Within DFT (PBEsol), the (11-20) facet of KMo2AgC2 [P-6m2, #187] (slab thickness = 4.7 Å) is found to have a DOS near E_F (about ±0.2 eV) of 0.459 states/eV per atom. Within PET-OMat-S (machine-learned potential), the (110) facet of molybdenum tetraboride (MoB4) [Immm, #71] (slab thickness = 5.1 Å) is found to have a specific surface energy of 1.7 J/m². A sheet of VCrBr6 was studied in HSE06 hybrid DFT (remark: doubtful: the cells may be in different spin or electronic states, so their differences needn't come from the stated change), where its calculated E_g equals 0.8 eV. A neutral copper interstitial in Pb3SSeTe [P3m1, #156] (cell size N_atoms = 24) was studied in r2SCAN meta-GGA, where its calculated widest band gap in the vicinity of the Fermi level equals 0.744 eV and its calculated occupied-unoccupied gap equals 0.000 eV. The (001) facet of beta-cesium chloride (slab thickness = 6.9 Å) was studied in DFT (PBEsol), where its calculated direct gap E_g,dir equals 4.745 eV. In the lab, bulk CsCl (Pm-3m) shows a band gap of 8.3 eV. The (010) facet of ordered Sn0.5Si0.5O2 [Cmmm, #65] (slab thickness = 9.7 Å) was studied in PBE0@PBE, where its calculated E_g equals 3.8 eV. Within PW91, Y3Au2 [P4/mbm, #127] is found to have a calculated E_g of 0.0 eV. Within DFT (PBE), Sr2SnBiP2 [P4mm] is found to have a modulus of rigidity (Hill average) of 21.83 GPa, a Hill Young's modulus E_H of 55.71 GPa, an elastic constant C11 of 70.24 GPa, an elastic constant C12 of 41.82 GPa, an elastic constant C13 of 14.04 GPa and an elastic constant C33 of 92.55 GPa. Within DFT-LDA, the (10-10) facet of Mg5Au [R32, #155] (slab thickness = 6.2 Å) is found to have a work function of 3.1 eV. Within DFT (PBEsol), Ti substituting for In (site 4 of 4) in In2AlSb3 [Cm] (25% Ti) is found to have a total magnetic moment per cell of 1 μB and a largest local spin magnetic moment μ_spin of 0.806 μB. Within DFT-LDA, the (111) surface of cuprite-type Ag2O [Pn-3m] (5.4 Å film) is found to have a calculated E_g of 0.8 eV. In experiments on bulk Ag2O (Pn-3m), the band gap is 1.2 eV. Within WC, the (11-20) surface of CdZnSe2 [R3m] (8.3 Å film) is found to have an E_vac − E_VBM of 5.8 eV. ordered Sr0.5Ca1.5PbTiO6 [P-4, #81] was studied in PBEsol+U (remark: doubtful), where its hole eff. mass (directional harmonic avg.) equals 3.784 m_e. Within DFT (PBEsol), TaGa3 [I4/mmm, #139] is found to have a DOS near E_F (about ±0.4 eV) of 0.261 states/eV per atom. Within DFT (PBE), a neutral zinc monovacancy in ordered Mg0.5Zn0.5O [P-4m2, #115] (relative to the pure elements, supercell of 32 atoms) (remark: doubtful: it includes the strain energy of another functional's geometry) is found to have an E_f of 6.0 eV. In2GaAl3P6 [Cm, #8] was studied in GFN1-xTB (tight binding), where its volume equals 23 Å3/atom. A sheet of TaMo3Se8 was studied in DFT (PBEsol), where its work function equals 5.4 eV. Within DFT (PBE), a gallium-for-silicon substitution in LaRu3Si2 [P6/mmm, #191] (x_Ga = 16.7%) is found to have a length of lattice vector a of 5.737 Å, a c-axis lattice parameter of 3.583 Å, a doped-site bond distance d_avg, averaged over the 6 nearest neighbours of 2.598 Å and a change in cell volume per atom of 0.913 %. The (010) facet of ordered Ga0.8Al0.2As [Cm, #8] (slab thickness = 4.1 Å) was studied in AM05 (remark: doubtful: it includes the strain energy of another functional's geometry), where its specific surface energy equals 0.5 J/m². A neutral zinc monovacancy in ordered Mg0.6Zn0.4O [C2/m, #12] (relative to the pure elements, supercell of 30 atoms) was studied in DFT (PBE), where its E_f equals 4.4 eV. The (11-20) facet of ordered Mg0.5Zn0.5Se [R3m, #160] (slab thickness = 6.2 Å) was studied in HSE06@PBE, where its E_vac − E_VBM equals 6.5 eV. Within HSE06 hybrid DFT, InScO3 [R3c, #161] is found to have a calculated widest band gap in the vicinity of the Fermi level of 4.184 eV and a calculated occupied-unoccupied gap of 4.184 eV. Within DFT (PBE), the (110) facet of chalcopyrite copper indium diselenide [I-42d, #122] (slab thickness = 4.2 Å) is found to have a mean NN distance of 2.458 Å, a film thickness (nucleus to nucleus) of 2.703 Å and a shortest interatomic distance d_min of 2.352 Å. CoCu2 [P-3m1, #164] was studied in PET-OMat-S (machine-learned potential), where its elastic constant C44 equals 50.82 GPa, its Poisson's ratio (Hill) equals 0.325, its longitudinal sound speed in the polycrystalline material equals 5.165 km s⁻¹, its speed of sound (shear waves, polycrystal) equals 2.631 km s⁻¹ and its Debye characteristic temperature from elastic data equals 389.3 K.